| Crystal | Symmetry | Case | experiment | Functional | Remark | Result |
|---|---|---|---|---|---|---|
| Ba2BiF | P2_1/c | - | - | DFT (r2SCAN) | - | density 5.82 g/cm³; energy above competing phases 77 meV/atom; cohesive energy 4.06 eV/atom |
| Cs2Ca2BrCl5 | I422 | - | - | DD-r²SCANH with spin-orbit coupling | - | excess of the least direct gap over the band gap by DD-r2SCANH 0.00 eV |
| lithium hydrogen sulfate | P1 | - | - | r²SCAN+rVV10 | - | calculated least direct gap 7.20 eV |
| SrCrF4 | I4/mcm | - | SrCrF4 (I-4c2): density = 4.11 g/cm³ (direct density measurement) | r²SCAN+U+rVV10 | - | density 4.13 g/cm³; energy above competing phases 2 meV/atom |
| Tl2YAgTe3 | P2_1/m | - | - | r²SCAN+rVV10 | - | shear modulus 14 GPa; Young's modulus 37 GPa |
| Ba2FeP2 | Ibam | - | - | DFT (r2SCAN) | - | volume 28.0 Å³ per atom |
| CrMnAs2 | P21/m | - | - | DFT (PBE) | - | formation energy -0.21 eV per atom |
| ordered K0.5Na0.5VN2 | I-4 | - | - | r²SCAN+rVV10 | - | volume 14.6 Å³ per atom |
| SrCa2F6 | Immm | - | - | evGW0 from PBE | - | least direct gap by evGW0 11.69 eV |
| Lu(OH)Cl2 | P21/m | - | - | hybrid DFT (HSE06) | - | calculated least direct gap 6.33 eV |
| K3NaFeCl6 | P-1 | - | - | r²SCAN+U+rVV10 | the magnetic order is undecided | net magnetic moment 0.00 μB per atom |
| monoclinic Cu2SiS3 | - | - | - | DFT (r2SCAN) | - | electronic permittivity by r2SCAN 7.92 |
| Na7Pd3Pb5 | P31m | - | - | DFT (r2SCAN) | - | volume 26.9 Å³ per atom |
| MoPt2 | Immm | compare: mixture | - | RPBE | - | band gap in RPBE 0.00 eV |
| BaLu2NiO5 | Immm | - | - | r²SCAN+U | - | largest atomic moment 1.60 μB; magnetisation 0.00 T; lead of parallel spins over the best other order -60 meV per magnetic atom |
| HfTaCo4 | F-43m | - | - | DFT (r2SCAN) | - | volume 13.2 Å³ per atom |